## CH3CH2CHC* → CH3CHCHC* + H* on Co(0001)
harmonic transition-state theory on rev-vdW-DF2 results
remark: this method missed its lab check on barriers
log10 of the forward rate constant in s⁻¹ (200 °C): 5.5
log10 of the forward rate constant in s⁻¹ (300 °C): 6.8
log10 of the forward rate constant in s⁻¹ (400 °C): 7.7
log10 of the backward rate constant in s⁻¹ (300 °C, per site at unit coverages): 6.1

## vacancy on an outer site of S in free-standing monolayer TiS3
rev-vdW-DF2 results
remark: not checked against measurements
formation energy when neutral (from α-S): 0.30 eV
formation energy when neutral (Ti-rich): -1.09 eV
formation energy when neutral (S-rich): 0.30 eV

## Zn on Ta(100) in pseudomorphic registry, 3-monolayer film
r²SCAN+rVV10 results
work function: 3.69 eV
shortest distance from the first layer to substrate Ta: 2.75 Å
Bader charge per atom of the first layer: -0.33 e
magnitude of the top layer's Hirshfeld spin moment per atom: 0.00 μB

## hydrolysis of the Si–N bond in the silicon nitride cluster model Si(NH2)2F-N(SiH3)2 by water in aqueous solution, model with 3 extra explicit waters, reacting associatively in pure water
r²SCAN-D4/SMD//B3LYP-D4 results
remark: this method missed its lab check
Gibbs energy of the fourth transition state relative to the separated reactants (Si-O forms and H transfer, 25 °C): 22.6 kJ/mol
Gibbs energy of the fourth intermediate relative to the separated reactants (adduct, 25 °C): -50.8 kJ/mol
Gibbs energy of the fifth intermediate relative to the separated reactants (adduct, 25 °C): 8.2 kJ/mol
Gibbs energy of the sixth transition state relative to the separated reactants (H transfer, 25 °C): 12.4 kJ/mol
Gibbs energy of the sixth intermediate relative to the separated reactants (adduct, 25 °C): 13.1 kJ/mol
Gibbs energy of the product complex relative to the separated reactants (25 °C): -54.7 kJ/mol